the reaction CH3NC(CH3)NCH2* → CH3NC(CH2)NCH2* + H* on Al/Cu-terminated η2-CuAl(001) (axes b < c < a) | rev-vdW-DF2 | d<sub>TS</sub>(C-H), breaking bond: 2.00 Å | TS imaginary mode frequency with a frozen slab (absolute value): 313 1/cm | net Bader charge of the adsorbate at the transition state: -2.11 e | E<sub>ZPE</sub>(TS) − E<sub>ZPE</sub>(IS): -0.20 eV
the reaction Co(acac)2* → Co(CH3C(O)CHC(CH2)O)(acac)* + H* on Si-terminated CoSi2(111) precovered with 6.1 Co per nm², 1.49 nm² cell, acac: acetylacetonate | rev-vdW-DF2 | d<sub>TS</sub>(C-H), breaking bond: 1.50 Å | TS imaginary mode frequency with a frozen slab (absolute value): 717 1/cm | net Bader charge of the adsorbate at the transition state: -0.83 e | E<sub>ZPE</sub>(TS) − E<sub>ZPE</sub>(IS): -0.14 eV